orthorhombic Ca$_2$AlNO$_2$ (Cmc2$_1$)
functional: DFT-PBEsol
lowest zone-center optical phonon frequency (negative if imaginary): 104.1 1/cm
average electronic part of the relative permittivity: 3.906
isotropically averaged refractive index n(λ → ∞): 1.976

cubic ZrTiZn$_4$ (F$\bar{4}$3m), +2.25% biaxial strain in the (001) plane
functional: DFT-HSE06
mean atomic volume: 16.6 A^3/atom

AlLa2Y (I-4m2)
functional: PET-MAD-S 1.6 (machine-learned potential)
remark: doubtful: the cell is unstable against strain in DFT
G$_{VRH}$: 21.43 GPa
Hill-averaged Young's modulus: 55.52 GPa
second-order elastic constant C$_{11}$: 63.28 GPa
second-order elastic constant C$_{12}$: 42.53 GPa
second-order elastic constant C$_{13}$: 32.74 GPa
second-order elastic constant C$_{33}$: 64.65 GPa

HgMg3Se3Te (P3m1), +2.4% biaxial strain in the (11-20) plane
functional: SOGGA
lowest zone-center optical phonon frequency (negative if imaginary): 21.88 1/cm

hexagonal LiCuS (P$\bar{6}$m2)
functional: r2SCAN0
computed bandgap energy: 1.67 eV
expt.: LiCuS (phase not stated): optical gap 2.5 eV (forbidden direct transition assumed, sputtered film, optical transmission and reflection)

cubic YInF$_6$ (Fm$\bar{3}$m)
functional: DFT-HSE06
density ρ: 3.443 g/cm^3
mean NN distance: 2.090 angstrom
a-axis length: 8.494 angstrom
average nearest-neighbor distance at the 6-coordinate In site: 2.078 angstrom

monoclinic PdSiS$_3$ (C2/m)
functional: rVV10
harmonic average of the effective mass of holes over crystal directions: 1.298 m_e
G$_{VRH}$: 12.40 GPa
Hill-averaged Young's modulus: 32.69 GPa
highest zone-center phonon frequency of the computed cell: 534.1 1/cm
VRH Poisson's ratio: 0.318

trigonal Ta$_3$Cu$_2$Al$_3$ (P3m1)
functional: PET-OMat-S (machine-learned potential)
mean atomic volume: 16.8 A^3/atom